Calculated properties

When Hf₂NiAs₂ (P6₃/mmc) is calculated with DFT-r2SCAN, the Drude plasma frequency is 2.40 eV, the rms electron group velocity at E_F is 5.49 ×10⁵ m/s, the ρ_0λ product is 48.7 ×10⁻¹⁶ Ω m², the lowest plasma frequency ω_p is 2.39 eV, the ω_p,max is 2.41 eV and the resistivity × MFP along the best axis is 48.2 ×10⁻¹⁶ Ω m².